Task: estimate the r2SCAN meta-GGA result for V3NiB5 (Cmcm) (remark: the magnetic order is undecided).
Answer: largest atomic moment 0.15 μB, magnetisation 0.03 T, size of the spin polarisation at Fermi level 14 % and lead of parallel spins over the best other order -0.2 meV per magnetic atom

Task: estimate the r²SCAN+rVV10 result for CuNOF4 (P21/m).
Answer: largest atomic moment 1.10 μB, magnetisation 0.00 T and lead of parallel spins over the best other order -288 meV per magnetic atom

Task: estimate the r2SCAN meta-GGA result for MgV2S4 (Pnnm).
Answer: largest atomic moment 1.20 μB, magnetisation 0.00 T and lead of parallel spins over the best other order -73 meV per magnetic atom

Task: estimate the r2SCAN meta-GGA result for V12Co2GaSi (Fm-3) (remark: the magnetic order is undecided).
Answer: largest atomic moment 0.34 μB, magnetisation 0.01 T, size of the spin polarisation at Fermi level 0.00 % and lead of parallel spins over the best other order 1 meV per magnetic atom

Task: estimate the r2SCAN meta-GGA result for FePdSb2Te2 (P21) (remark: the magnetic order is undecided).
Answer: largest atomic moment 2.21 μB, magnetisation 0.16 T, size of the spin polarisation at Fermi level 53 % and lead of parallel spins over the best other order 2 meV per magnetic atom

Task: estimate the r2SCAN meta-GGA result for Sr3Ca2ZrIr (P4/nmm).
Answer: largest atomic moment 0.05 μB, magnetisation 0.03 T and size of the spin polarisation at Fermi level 4 %

Task: estimate the r²SCAN+U result for CuMg(SO4)2 (P21/c).
Answer: largest atomic moment 0.75 μB, magnetisation 0.00 T and lead of parallel spins over the best other order -7 meV per magnetic atom

Q: What does r²SCAN+rVV10 give for CuCo2P2N5 (Cmc21)?
A: The largest atomic moment is 2.23 μB, the magnetisation is 0.00 T and the lead of parallel spins over the best other order is -99 meV per magnetic atom.

Task: estimate the r²SCAN+U result for Mg3Ni2Mn3O8 (R-3m).
Answer: largest atomic moment 4.25 μB, magnetisation 0.37 T and lead of parallel spins over the best other order -55 meV per magnetic atom

Task: estimate the r2SCAN meta-GGA result for CaRuO4 (Pbcn).
Answer: largest atomic moment 0.84 μB, magnetisation 0.00 T and lead of parallel spins over the best other order -18 meV per magnetic atom

Task: estimate the r2SCAN meta-GGA result for Hf4CoSi (P4/mcc) (remark: the magnetic order is undecided).
Answer: largest atomic moment 0.24 μB, magnetisation 0.00 T, size of the spin polarisation at Fermi level 0.00 % and lead of parallel spins over the best other order -3 meV per magnetic atom

Task: estimate the r2SCAN meta-GGA result for TiV2Ni6 (Immm) (remark: the magnetic order is undecided).
Answer: largest atomic moment 0.32 μB, magnetisation 0.00 T, size of the spin polarisation at Fermi level 0.00 % and lead of parallel spins over the best other order -2 meV per magnetic atom